Calculated properties

PbSiF6 (R-3m) by r²SCAN+rVV10 → ρ 6.12 g/cm³, signed distance to the hull of all other phases (positive above) -76 meV/atom, energy of cohesion 4.82 eV/atom
La3Ni3Si7 (Amm2) by r²SCAN → K0 115 GPa
Bi2As2O5S (P-1) by r²SCAN+D4 → min. optical phonon freq. (Γ point) 42 cm-1, max. Gamma-point phonon frequency (incl. LO/TO splitting) 735 cm-1
Cd2Si3Se8 (P-4) by HSE → calculated electronic band gap 2.81 eV
Zn2SnGeP4 (I-4) by r²SCAN+rVV10 → volume 21.0 A^3/atom
CsBeB3O6 (Pna21) by r²SCAN → algebraically smallest principal piezoelectric strain constant under a polar-axis field -9.9 pC/N, k²_max (thickness-shear mode) 2.5 %, highest e31,f of a substrate-clamped film 0.36 C m⁻², highest thin-film figure of merit for energy harvesting (e31,f²/ε) 3.1 GPa
K3In3Si20 (Pm-3n) by r²SCAN → G 45 GPa, tensile modulus 111 GPa
Zn3GaAl4 (R-3m) by r²SCAN → current spin polarization P (majority minus minority) 0.00 %, lowest Drude plasma frequency in any crystal direction 10.31 eV, maximum plasma frequency over all directions 11.00 eV, resistivity × mean free path (ρλ) 6.6 10⁻¹⁶ Ω m², ρ × λ (best axis) 6.3 10⁻¹⁶ Ω m², ρλ along the worst axis 6.8 10⁻¹⁶ Ω m²
Ca2CoTeO6 (P21/c) by Boltzmann equation in r²SCAN+U → relative contribution of phonon coherences to the lattice thermal conductivity at 300 K (BTE, r2SCAN+U) 9.33 %, average phonon linewidth-to-frequency ratio at 300 K from the Boltzmann transport equation with r2SCAN+U 2.09 %
NaSc2O3 (P-3m1) by r²SCAN → G 87 GPa, tensile modulus 213 GPa
CsHTe (I4/m) by r²SCAN+rVV10 → G 9 GPa, tensile modulus 23 GPa
Li2Ti3Pd2CuIn3 (I-4m2) by HSEsol → calculated electronic band gap 0.35 eV
ScRu2Ge2 (P4/nmm) by r²SCAN → formation enthalpy -0.44 eV/atom
LuB3O6 (P63/mmc) by HSE06, of the electrons alone, at long wavelengths → optical birefringence 0.074, optical refractive index 1.488
Sr2AuScO4 (I4/mcm) by r²SCAN → electronic part of the relative permittivity at the r²SCAN level 4.28
Nb3Sb2Te5 (I-43m), temperature: 300 by r²SCAN+rVV10 → c-axis lattice thermal conductivity at 300 K from the Boltzmann transport equation with r2SCAN 10.66 W/(m·K)